Co in Fm-3m, solute element In at the (111)-oriented free surface, surface: vicinal (332) (unreconstructed), step: B (close-packed, triangular microfacet), terrace width: 11.3 Å, line density: 1 In/7.3 Å of step, site: substitutional In_Co (top layer, mid-terrace)
functional: r2SCAN+rVV10 on rescaled PBEsol geometries
μ(In): 0.1 μ_B